Compound  Space group  Case  Method  Result
InGaAl2As2Sb2  Pm  +2.4% equibiaxial strain in (001)  PBE  atomic volume 29.4 Å^3/atom
LiAlPtSn  F-43m  -  PBEsol  E_form -0.56 eV per atom